Calculations on neutral Bi$_\text{Y}$ (11-fold site) in Y$_6$CuBi$_2$ in P31m, no. 157 (27-atom cell, from the pure elements) with DFT (PBEsol) yield an energy of formation of 0.3 eV.
Calculations on neutral O$_\text{i}$ in MgTiPd$_{14}$ in P4/mmm, no. 123 (32-atom cell, from the pure elements) with SCAN+rVV10 (remark: doubtful: it includes the strain energy of another functional's geometry) yield an energy of formation of -1.0 eV.
Calculations on neutral V$_\text{Ga}$ in Zr$_{10}$Ga$_3$Bi$_3$ in P$\bar{6}$2m, no. 189 (32-atom cell, from the pure elements) with r2SCAN+SOC (remark: doubtful: it includes the strain energy of another functional's geometry) yield an energy of formation of 3.8 eV.
With r2SCAN+D3(BJ), we obtain for a neutral Pd vacancy in Ti4Nb3Pd in Pmmm (32-atom cell, from the pure elements) (remark: doubtful: it includes the strain energy of another functional's geometry) an energy of formation of 3.5 eV.
With vdW-DF-cx, we obtain for neutral V$_\text{Al}$ (site 2 of 3) in ordered Ga$_{0.5}$Al$_{0.5}$As in P1, no. 1 (24-atom cell, from the pure elements) (remark: doubtful: it includes the strain energy of another functional's geometry) an energy of formation of 3.4 eV.
Calculations on neutral Tl$_\text{K}$ in KTlS in P2$_1$/m, no. 11 (36-atom cell, from the pure elements) with r2SCAN+SOC yield an energy of formation of 1.6 eV.
Calculations on a neutral Pt vacancy (site 3 of 4) in SrPt4ZnSb in P-1 (42-atom cell, from the pure elements) with r2SCAN+SOC (remark: doubtful: it includes the strain energy of another functional's geometry) yield an energy of formation of 2.0 eV.
With PET-MAD-S 1.6 (machine-learned potential), we obtain for a neutral Ag-on-Mg antisite (next to 4 Ag, 3 Ga and 7 Mg) in Mg6Ag2Ga in P-3m1 (36-atom cell, from the pure elements) an energy of formation of 0.2 eV.
Calculations on neutral Pt$_\text{Ag}$ (next to 8 Ag and 4 Pt) in Pt$_7$Ag$_5$ in P2/m, no. 10 (24-atom cell, Pt-rich) with r2SCAN-L (remark: doubtful: it includes the strain energy of another functional's geometry) yield an energy of formation of 0.1 eV.
With MACE-MPA-0 (machine-learned potential), we obtain for neutral V$_\text{Co}$ in ordered MnFeCoGa$_{0.5}$Al$_{0.5}$ in P$\bar{4}$m2, no. 115 (32-atom cell, from the pure elements) an energy of formation of 1.3 eV.
With DFT (r2SCAN), we obtain for neutral V$_\text{Sn}$ (site 2 of 2) in ordered Si$_{0.5}$Ge$_{0.1}$Sn$_{0.4}$ in I$\bar{4}$m2, no. 119 (30-atom cell, from the pure elements) (remark: doubtful: a label or description may not fit the structure that was computed) an energy of formation of 2.2 eV.
Calculations on neutral V$_\text{S}$ (site 4 of 7) in Mo$_3$Re$_2$S$_7$Te$_3$ in Cm, no. 8 (30-atom cell, from the pure elements) with r2SCAN+rVV10 yield an energy of formation of 2.4 eV.
Calculations on neutral V$_\text{Pd}$ (6-fold site) in Ca$_2$Pd$_3$Sb$_2$ in C2/m, no. 12 (28-atom cell, from the pure elements) with hybrid DFT (HSE06) (remark: doubtful: it includes the strain energy of another functional's geometry) yield an energy of formation of 1.6 eV.
Calculations on neutral Mg$_\text{i}$ in ordered Mg$_{0.2}$Cd$_{0.2}$Zn$_{0.6}$O in Cm, no. 8 (30-atom cell, from the pure elements) with SevenNet-l3i5+D3(BJ) (machine-learned potential) (remark: doubtful) yield an energy of formation of 0.2 eV.
With DFT (r2SCAN), we obtain for neutral V$_\text{C}$ (next to 3 Mo, 2 Nb and 1 Ti) in TiMo$_2$NbC$_4$ in P$\bar{1}$, no. 2 (32-atom cell, from the pure elements) an energy of formation of -0.4 eV.
With DFT (PBEsol), we obtain for neutral Sn$_\text{Sb}$ (site 2 of 3) in Ba$_2$Sn$_2$Sb$_3$ in P$\bar{1}$, no. 2 (28-atom cell, from the pure elements) an energy of formation of 0.1 eV.